DFT results

With r²SCAN+rVV10, we obtain for the etch step *Ni + *OH + HBr(g) → *Ni-Br + H2O(g) (HBr turning OH into H2O; once the site has reacted with 1 HBr) on NiO (100) surface, no adsorbates (1.38 nm^2 surface supercell) (remark: no Hubbard U) a nickel-bromine distance in the transition-state geometry, for the bond that forms of 2.58 Å, an oxygen-hydrogen distance in the transition-state geometry, for the bond that forms of 1.37 Å, a bromine-hydrogen distance in the transition-state geometry, for the bond that breaks of 1.61 Å, an O–Ni separation at the saddle point (shortest of 3 bonds broken in the reaction) of 2.21 Å, a length of the longest of 3 scissile O-Ni bonds in the transition-state geometry of 2.27 Å and a lower bound on the magnitude of the transition-state imaginary frequency of 485 cm-1.